Calculated properties

r2SCAN meta-GGA predicts that Sr₄Al₆O₁₂S [I4̄3m] has a ρ of 3.07 g/cm^3, a formation energy ΔE_cp relative to the most competing phases of 9 meV per atom and an E_coh of 6.10 eV atom⁻¹.

r2SCAN+rVV10 predicts that the (0 0 1) surface of ordered ZnSe₀.₂S₀.₈ [I4̄m2] has a surface energy of 0.85 J m⁻².

r2SCAN+U with the gap of HSE06, with independent particles predicts that MnBO₃ [C2/c] has an Im(ñ) of the film at 365 nm of 0.75 and an index of refraction of the film at 365 nm of 2.44.

r2SCAN meta-GGA predicts that ZrW₇ [Im3̄m] has a ρ of 17.44 g/cm^3, a formation energy ΔE_cp relative to the most competing phases of 99 meV per atom, an E_coh of 7.63 eV atom⁻¹ and an electronic density of states at the Fermi level N(E_F) of 0.36 per eV per atom.

r2SCAN meta-GGA predicts that Mn7PtN2 [P4/mmm] has a ΔH_f of -0.48 eV atom⁻¹.

r2SCAN meta-GGA predicts that the (1 0 2) surface of AgMg₂AlSe₄ [I4̄2m] has a VBM depth below vacuum of 5.86 eV.

r2SCAN meta-GGA predicts that the (1 1 2) surface of Tb₂Ni₂Zn [Immm] (nonmagnetic calculation) has an electron work function of 3.36 eV.

r2SCAN meta-GGA predicts that Cu₃AsTe₄ [I4̄2m] has an incompressibility of 57 GPa.